SiOCH, modeled as methylated amorphous SiO₂ with 2.8 Si-CH₃ and 1.4 OH per nm², reaction Co(CO)3(NO) → Co(CO)2(NO)* + CO, 1.45 nm² supercell, gas pressure 10 Pa
functional: transition-state theory on r2SCAN+rVV10
remark: this method missed its lab check on sticking probabilities; one patch of a glass that a learned potential made; the slab may have a lower form
log10 of the site-normalized net reaction rate in s⁻¹ at 150 °C, with competing channels neglected: -12.3
log10 of the site-normalized net reaction rate in s⁻¹ at 250 °C, with competing channels neglected: -9.9
log10 of the site-normalized net reaction rate in s⁻¹ at 350 °C, with competing channels neglected: -8.2
log10 of the site-normalized net reaction rate in s⁻¹ at 450 °C, with competing channels neglected: -7.0

bare Mo(110), reaction [C5H14NSi]* + Mo(NMe2)4 → NMe2* + [C5H14NSi]Mo(NMe2)3* (Mo(NMe2)4 = tetrakis(dimethylamido)molybdenum) at a full inhibitor layer of (dimethylamino)trimethylsilane (bound by SiMe3(NMe2) → SiC5H14N* + ½ H2; 2.0 per nm²), 1.54 nm² cell, gas at 10 Pa
functional: transition-state theory on r2SCAN+rVV10
remark: not checked against measurements; an unconfirmed saddle; the product can fall back, so it assumes a further step that takes 1 s; with estimated vibrations
log10 of the site-normalized net reaction rate in s⁻¹ at 150 °C, with competing channels neglected: -21.1
log10 of the site-normalized net reaction rate in s⁻¹ at 250 °C, with competing channels neglected: -20.4
log10 of the site-normalized net reaction rate in s⁻¹ at 350 °C, with competing channels neglected: -19.9

a-Al₂O₃ with a surface OH coverage of 7.2 per nm², reaction O-H* + AlMe2(OiPr) → O-AlMe(OiPr)* + CH4 (AlMe2(OiPr) = isopropoxodimethylaluminium) at a full inhibitor layer of acetylacetone (enol) (bound by Hacac + OH* → C5H7O2* + H2O; 3.6 per nm²), 1.11 nm² supercell, gas pressure 10 Pa
functional: transition-state theory on r2SCAN+rVV10
remark: not checked against measurements; one patch of a glass that a learned potential made; the slab has a lower form; with estimated vibrations
log10 of the site-normalized net reaction rate in s⁻¹ at 150 °C, with competing channels neglected: -6.7
log10 of the site-normalized net reaction rate in s⁻¹ at 250 °C, with competing channels neglected: -4.9
log10 of the site-normalized net reaction rate in s⁻¹ at 350 °C, with competing channels neglected: -4.8

bare Ru(0001), reaction [C4H7O]* + Ru(tmm)(CO)3 → [C4H7O]Ru(tmm)(CO)2* + CO (Ru(tmm)(CO)3 = tricarbonyl(trimethylenemethane)ruthenium) at a full inhibitor layer of butanal (bound by butanal → C4H7O* + ½ H2; 3.8 per nm²), less one molecule per cell,, 1.57 nm² cell, gas at 10 Pa
functional: transition-state theory on optB88-vdW//r2SCAN+rVV10
remark: not checked against measurements; from a constrained structure, not a true saddle; the separated products may be too high; with estimated vibrations
log10 of the site-normalized net reaction rate in s⁻¹ at 150 °C, with competing channels neglected: 0.2
log10 of the site-normalized net reaction rate in s⁻¹ at 250 °C, with competing channels neglected: 0.1
log10 of the site-normalized net reaction rate in s⁻¹ at 350 °C, with competing channels neglected: 0.1

a-Si₃N₄ with 4.3 NH₂/nm² and 4.3 NH/nm², reaction [C2F3O2]* + MoO2Cl2 → Cl* + [C2F3O2]MoO2Cl at a full inhibitor layer of CF3COOH (bound by CF3COOH + NH2* → C2O2F3* + NH3; 3.4 per nm²), 1.16 nm² supercell, gas pressure 10 Pa
functional: transition-state theory on optB88-vdW//r2SCAN+rVV10
remark: not checked against measurements; its edge-sharing tetrahedra may be unusually reactive; one patch of a glass that a learned potential made; the slab has a lower form; with estimated vibrations
log10 of the site-normalized net reaction rate in s⁻¹ at 250 °C, with competing channels neglected: -13.0
log10 of the site-normalized net reaction rate in s⁻¹ at 400 °C, with competing channels neglected: -10.2
log10 of the site-normalized net reaction rate in s⁻¹ at 550 °C, with competing channels neglected: -8.4

a-HfO₂ with a surface OH coverage of 6.7 per nm², reaction O-[C3H9Si]* + HfI4 → O-HfI3* + [C3H9Si]I at a full inhibitor layer of (dimethylamino)trimethylsilane (bound by SiMe3(NMe2) + H* → SiC3H9* + C2H7N; 2.5 per nm²), 1.19 nm² supercell, gas pressure 10 Pa
functional: transition-state theory on ωB97M-V//r2SCAN+rVV10
remark: not checked against measurements; from a constrained structure, not a true saddle; one patch of a glass that a learned potential made; with estimated vibrations
log10 of the site-normalized net reaction rate in s⁻¹ at 150 °C, with competing channels neglected: 1.8
log10 of the site-normalized net reaction rate in s⁻¹ at 250 °C, with competing channels neglected: 3.1
log10 of the site-normalized net reaction rate in s⁻¹ at 350 °C, with competing channels neglected: 2.3

bare C54-TiSi₂(001) slab, reaction BuPO3H2 → C4H10O3P* + H* (by C-H scission; BuPO3H2 = butylphosphonic acid), 1.57 nm² supercell, gas pressure 10 Pa
functional: transition-state theory on r2SCAN+rVV10
remark: this method missed its lab check on sticking probabilities; assumes that the H is carried off; other bonds change too; the slab has a lower form; with estimated vibrations
log10 of the site-normalized net reaction rate in s⁻¹ at 150 °C, with competing channels neglected: -0.3
log10 of the site-normalized net reaction rate in s⁻¹ at 250 °C, with competing channels neglected: 2.4
log10 of the site-normalized net reaction rate in s⁻¹ at 350 °C, with competing channels neglected: 3.9
log10 of the site-normalized net reaction rate in s⁻¹ at 450 °C, with competing channels neglected: 4.2

bare tungsten(110), reaction HCOOH → CHO2* + H* (by C-H scission), 1.13 nm² supercell, gas pressure 10 Pa
functional: transition-state theory on r2SCAN+rVV10
remark: this method missed its lab check on sticking probabilities
log10 of the site-normalized net reaction rate in s⁻¹ at 150 °C, with competing channels neglected: 4.6
log10 of the site-normalized net reaction rate in s⁻¹ at 250 °C, with competing channels neglected: 4.5
log10 of the site-normalized net reaction rate in s⁻¹ at 350 °C, with competing channels neglected: 4.5
log10 of the site-normalized net reaction rate in s⁻¹ at 450 °C, with competing channels neglected: 4.5

TiN(100) (clean surface), reaction RuCp2 → C10H9Ru* + H* (by C-H scission, on the surface's metal atoms; RuCp2 = bis(cyclopentadienyl)ruthenium) at a full inhibitor layer of trimethoxy(propyl)silane (bound by Si(nPr)(OMe)3 → SiC5H13O2* + CH3O*; 1.7 per nm²), 1.78 nm² supercell, gas pressure 10 Pa
functional: transition-state theory on r2SCAN+rVV10
remark: not checked against measurements; assumes that the H is carried off; no saddle was found; the products lie above the transition state; with estimated vibrations
log10 of the site-normalized net reaction rate in s⁻¹ at 150 °C, with competing channels neglected: -19.5
log10 of the site-normalized net reaction rate in s⁻¹ at 250 °C, with competing channels neglected: -15.5
log10 of the site-normalized net reaction rate in s⁻¹ at 350 °C, with competing channels neglected: -12.8

a-TiO₂ with a surface OH coverage of 4.1 per nm², reaction O-H* + MoO2Cl2 → O-MoO2Cl* + HCl at a full inhibitor layer of butylphosphonic acid (bound by BuPO3H2 + OH* → PC4H10O3* + H2O; 3.4 per nm²), less one molecule per cell,, 1.46 nm² supercell, gas pressure 10 Pa
functional: transition-state theory on HSE06-D3(BJ)//r2SCAN+rVV10
remark: not checked against measurements; a lower path may exist; an unconfirmed saddle; one patch of a glass that a learned potential made; the reference layer relaxed to a lower form; the separated products may be too high; with estimated vibrations
log10 of the site-normalized net reaction rate in s⁻¹ at 250 °C, with competing channels neglected: -6.2
log10 of the site-normalized net reaction rate in s⁻¹ at 400 °C, with competing channels neglected: -4.4
log10 of the site-normalized net reaction rate in s⁻¹ at 550 °C, with competing channels neglected: -3.4

monoclinic ZrO₂(1̄11), hydroxylated (4.5 bridging OH per nm²), reaction RuCpEt(CO)2 → Ru(C5H5)(CO)2* + Et* (RuCpEt(CO)2 = dicarbonyl(cyclopentadienyl)(ethyl)ruthenium), 1.33 nm² supercell, gas pressure 10 Pa
functional: transition-state theory on rev-vdW-DF2//r2SCAN+rVV10
remark: this method missed its lab check on sticking probabilities; a higher saddle may lie on the way; a lower path may exist; the product can fall back, so it assumes a further step that takes 1 s; the saddle covers only part of the step; with estimated vibrations
log10 of the site-normalized net reaction rate in s⁻¹ at 150 °C, with competing channels neglected: -20.3
log10 of the site-normalized net reaction rate in s⁻¹ at 250 °C, with competing channels neglected: -19.2
log10 of the site-normalized net reaction rate in s⁻¹ at 350 °C, with competing channels neglected: -18.4
log10 of the site-normalized net reaction rate in s⁻¹ at 450 °C, with competing channels neglected: -17.8